DFT results

Crystal	Case	Functional	Remark	Quadrupole coupling C_Q of ⁶⁷Zn [MHz]	Field-gradient asymmetry η
amorphous InGaZnO₄ quenched at 3 K/ps	Zn atom (with a share of the trapped electrons; neighbours O at 1.92, 2.09 and 2.11 Å; nearest metal Ga at 2.44 Å; 1.77 Å from the defect) at an O vacancy (charge 0; the missing O was bonded to 1 Ga and 2 Zn; nearest metals Ga at 1.4 Å, Zn at 1.8 Å, Zn at 1.9 Å, Ga at 2.9 Å and Ga at 3.0 Å)	LAK on r²SCAN geometries	such values missed their lab check; a learned potential made the glass	-17.3	0.35